Simulation summary

r2SCAN+rVV10 run on monoclinic BiSbTe3 (P2/m), substitutional Nb on the Sb site (NbSb), an ordered alloy (remark: the spin is unsure) finished: Nb site-projected magnetic moment inside the PAW augmentation sphere, defect charge -1 = 1.76 μ_B